Simulation summary

Pt3Co3Fe2 [P-4m2] | PBE | magnetic moment per atom 1.5 Bohr magnetons per atom
InNi4Mn2Sb [R-3m], +1% biaxial strain parallel to (0001) | PBE | magnetic moment per atom 1.0 Bohr magnetons per atom
fluorite PrO2, under 8 GPa | PBEsol+U | magnetic moment per atom 0.3 Bohr magnetons per atom
MnSeO4 [Cmcm], (001)-layered antiferromagnetic order | MS2 | magnetic moment per atom 0.0 Bohr magnetons per atom
NiCoFeMn [Pmm2], (001) biaxial strain, ε_∥ = +1.6%, ε_⊥ = 0 | PBEsol | magnetic moment per atom 0.9 Bohr magnetons per atom; vs observed: unstrained NiCoFeMn (fcc, Fm-3m): saturation moment per atom 0.19 μB (as-cast, not at 0 K)
Mn2STe [P-6m2] | HSE06 | magnetic moment per atom 0.0 Bohr magnetons per atom
Cu2CoCrO4 [C2/m] | r²SCAN | magnetic moment per atom 0.9 Bohr magnetons per atom
Fe2PCl [P4mm], in the unit cell of Mn2PCl | LDA | magnetic moment per atom 0.0 Bohr magnetons per atom
VScAs2 [R-3m], (0001) biaxial strain, ε_∥ = +1.6%, ε_⊥ = 0 | PBEsol | magnetic moment per atom 0.4 Bohr magnetons per atom
VInTe4 [P-6m2], (10-10)-layered antiferromagnetic order | LDA | magnetic moment per atom 0.0 Bohr magnetons per atom
CdCoO2 [Pmmm], at 4.5 GPa | vdW-DF-C09 | magnetic moment per atom 0.0 Bohr magnetons per atom
TmSb [Fm-3m] | r2SCAN+D4 | magnetic moment per atom 0.9 Bohr magnetons per atom
Fe2SbPSe6, ultrathin sheet | PBE | magnetic moment per atom 0.2 Bohr magnetons per atom
Ni2Co2B3 [C2/c] | PBE | magnetic moment per atom 0.0 Bohr magnetons per atom
FeLi2Te2 [P-4m2], +0.5% biaxial strain parallel to (001) | PBE (remark: not the ground state) | magnetic moment per atom 0.8 Bohr magnetons per atom
Ni3FeK4F12 [Cmmm] | r²SCAN | magnetic moment per atom 0.1 Bohr magnetons per atom
TaFeCuO4 [P4322] | PBE+U | magnetic moment per atom 0.6 Bohr magnetons per atom
VWO4 [Cmmm], (001)-layered antiferromagnetic order | PBE | magnetic moment per atom 0.0 Bohr magnetons per atom
Rb2Na3FeO4 [Ibam] | PBE+U | magnetic moment per atom 0.0 Bohr magnetons per atom
CuCoNb [Imma], -2.4% axial strain in the [001] direction | PBEsol | magnetic moment per atom 0.1 Bohr magnetons per atom
PdMnOSe [Cm] | r²SCAN | magnetic moment per atom 0.0 Bohr magnetons per atom
Y3NiSi2 [Pnma] | PBE | magnetic moment per atom 0.0 Bohr magnetons per atom
InCr2FeO4I4, sheet | r2SCAN+rVV10 (remark: not the ground state) | magnetic moment per atom 0.9 Bohr magnetons per atom
CuVCl2F [C2/m], under 4.5 GPa | HSE06 | magnetic moment per atom 0.0 Bohr magnetons per atom